Calculated properties

formula  space group  theory  E_form [eV/atom]
W2Co3Ru3  Pm  r2SCAN  0.03
orthorhombic Ba2ZnTeF4  Pmn2_1, orthorhombic  r2SCAN  -3.23
tetragonal LaMnTi2O6  P4_2/nmc, tetragonal  r2SCAN  -3.17
double perovskite Sr2YNbO6  -  r2SCAN  -3.39
rhombohedral KLa12Sn2VO24  R3, rhombohedral  r2SCAN  -3.23
hexagonal Hf2Pd4Pt9  P6_3/mcm, hexagonal  r2SCAN  -0.59
orthorhombic Ac3Cu4Si4  Immm, orthorhombic  PBEsol  -0.52
orthorhombic SrSn2Bi  Cmcm, orthorhombic  r²SCAN+rVV10  -0.45
Ca5Si4B30  Cmmm  r2SCAN  -0.39
trigonal LaZn3As3  P-3m1, trigonal  r2SCAN  -0.67
Mg4W3TeO16  P2  HSE06  -2.25
monoclinic SrPbSiO5  C2/c, monoclinic  r2SCAN  -2.38